Calculated properties

According to LAK with a full core hole on r2SCAN geometries, an O atom (neighbours Ga at 1.79 Å (which has 4 O), Ga at 1.86 Å (4 O), Ga at 2.02 Å (5 O)) in In-Ga-Zn oxide (amorphous, 1:3:2 metal atomic ratio) (pristine structure from quench run 6, 1 eV line broadening, absolute energy scale set by the measured peak of ZnO) (remark: not checked against measurements; a learned potential made the glass) has an O K-edge absorption cross section at the 1st of 3 peaks of 1.42 Mb, an O K-edge XAS intensity at the top of peak 2 of 3 (as a cross section) of 0.65 Mb and a σ_peak (O K-edge XAS, peak 3 of 3) of 0.69 Mb.

At the r2SCAN+rVV10 level, the etch step *Zr + *OH + HCl(g) → *Zr-Cl + H2O(g) (HCl turning OH into H2O; once the site has reacted with 1 HCl) on bare m-ZrO2(001) (periodic slab with a lateral area of 1.07 nm²) (remark: the reference surface relaxed to a lower form; the surface is metastable, as it has a lower form) shows a dipole moment change Δμ_z per cell (z pointing out of the surface, after minus before the step, any volatile product removed) of -0.33 e Å.

According to HSE06 hybrid DFT, Hf substituting for In adjacent to interstitial O in bixbyite indium(III) oxide (charge 0, spin 1/2, on the In site with 6 O at a mean 2.19 Å, about C1 symmetry, nucleus: In with 6 O at 2.13 to 2.27 Å, 3.11 Å from the atom with the most spin) (remark: this charge is never the stable one; the isotropic part lacks core polarization) has a smallest-magnitude principal component of the indium-115 hyperfine interaction of -45.1 MHz, an A(¹¹⁵In) principal value (second largest in magnitude) of -45.7 MHz and an A(¹¹⁵In) principal value (largest in magnitude) of -49.3 MHz.

According to rev-vdW-DF2, Si(CH3)3 adsorbed on Al/Cu-terminated η2-CuAl(001) (axes b < c < a) has a net Bader charge of the adsorbate of -0.53 e, a ΔΦ (after minus before adsorption) at one adsorbate per 1.23 nm² of 0.01 eV and a highest-frequency harmonic mode of the adsorbate of 3006 cm⁻¹.

At the r2SCAN meta-GGA level, an O vacancy with added 2 F near the interface of Al2O3 on cation-terminated In0.5Ga0.5As(001) (0.1 Å into the In0.5Ga0.5As from interface 1, the upper cation-terminated (001) face of In0.5Ga0.5As against Al2O3) (remark: one site in one model; one charge is only metastable; a nearby site is lower; a lower state of another sort isn't counted; the same calculation in HSE06 missed its lab check) shows a 0/-2 CTL relative to the In0.5Ga0.5As VBM of 0.79 eV.

At the RPBE level, W at the fcc Cu Σ17(410)[001] symmetric tilt grain boundary (one solute per 0.79 nm² of boundary area) (remark: only its sign in r2SCAN was checked against measurements) shows a solute-induced change in the work of separation per solute atom in the Rice-Wang model, lowest-energy site on either fracture surface (negative = embrittling) of 0.02 eV.

At the ωB97X-D3(BJ) level, the reactant complex of the gas-phase abstraction Rh(EtCp)(cod) + CH3 → Rh(cyclo[CH2CH2CHCHCH2CHCHCH])(EtCp) + CH4 (doublet; cod: 1,5-cyclooctadiene) shows a relative entropy at 298 K and 1 bar (vs. separated reactants) of -93.5 J/(mol K), a net Hirshfeld charge on the first reactant moiety of -0.02 e and a sum of atomic spin populations over the first reactant of 0.04.

At the r2SCAN+rVV10 level, AlN (10-10) slab with every top Al bonded to one OH and every top N to one H, after swapping 6.5 OH/nm² for Br (lateral cell area of 0.93 nm²) (remark: the starting surface has a lower form) shows an E_vac(modified) − E_vac(unmodified), each relative to the potential deep in the slab of 1.45 eV.

At the r2SCAN on HSE06 geometries level, Ag at an interstitial site in monoclinic hafnia [P2_1/c] (charge 0, spin 1/2, about C1 symmetry, nucleus: O with 4 Hf at 2.11 to 2.32 Å, 2.9 Å from the atom with the most spin) (remark: this charge is never the stable one) shows a nuclear quadrupole coupling constant of ¹⁷O of 0.50 MHz and a Voronoi atomic spin population ρ of 0.062 electrons.

At the harmonic transition-state theory on rev-vdW-DF2 level, Co(CH2CHCH2)(CO)3* → Co(CH2CHCH)(CO)3* + H* on I-precovered, Si-terminated CoSi2(111) (6.1 I/nm²) (simulation cell of 1.49 nm² in the surface plane) (remark: this method missed its lab check on clean surfaces' barriers; the barrier may be far too high, as the path may not begin at the reactant's lowest pose; the layer rearranges into a higher form than its reference, and a lower one may exist; the search may have missed a lower arrangement of the layer; may be too fast, as any rise to the separated fragments isn't counted) shows a lg(k_fwd/s⁻¹) at 200 °C of -1.9, a lg(k_fwd/s⁻¹) at 300 °C of 0.6, a lg(k_fwd/s⁻¹) at 400 °C of 2.4 and a common logarithm of the reaction probability per surface collision from the gas phase at 300 °C, layer blocking not included of -13.1.

According to HSE06-D3(BJ)//r2SCAN+rVV10, the etch step (*Cl)(*O)(*OH)2AlCl2 → the surface without it + AlCl3(g) (AlCl3 leaving; once the site has reacted with 3 HCl) on bare surface of noncrystalline Al2O3 (at the Al that starts bonded to O at 1.87, O at 1.94, O at 1.99, Cl at 2.25, Cl at 2.35 and Cl at 2.43 Å, whose 1.94 Å bond breaks, whose 1.87 Å bond breaks, whose 1.99 Å bond breaks, 1.11 nm² cell) (remark: not checked against measurements; it's only for a move to another site; one patch of a glass that a learned potential made) has a ΔE to the adsorbed products, before desorption of 0.16 eV.

At the transition-state theory on r2SCAN+rVV10 level, the etch step (*Ge)GeCl3 + HF(g) + H2O(g) → *GeH + GeCl3F(g) + H2O(g) (HF breaking the last Ge-Ge back bond, with H2O as the proton's relay) on Ge(111), with one H on each top Ge atom (1.25 nm² cell) (remark: this method missed its lab check on barriers) shows a log10 of the forward rate constant (s⁻¹) at 25 °C, starting from the adsorbed reactant of -26.7, a log10 of the forward rate constant (s⁻¹) at 250 °C, starting from the adsorbed reactant of -10.3 and a log10 of the forward rate constant (s⁻¹) at 600 °C, starting from the adsorbed reactant of -1.5.